Simulation summary

[HISS] Ge replacing Si, with added H, close to the interface of the a-SiO2/a-InGaZnO4 heterostructure, model no. 2, d_int = 2.5 Å (in a-SiO2, from interface #1) (remark: one site in one model; shallow levels aren't counted): equilibrium charge state over the entire bandgap of amorphous InGaZnO4 = 1 e
[HSE06] O vacancy in the vicinity of the a-InGaZnO4/a-Al2O3 interface, d_int = 5.1 Å (in a-Al2O3, from interface #1) (remark: one site in one model; shallow levels aren't counted; a nearby site is lower; a lower state of another sort isn't counted; a lower structure may be missing): equilibrium charge state over the entire bandgap of amorphous InGaZnO4 = 2 e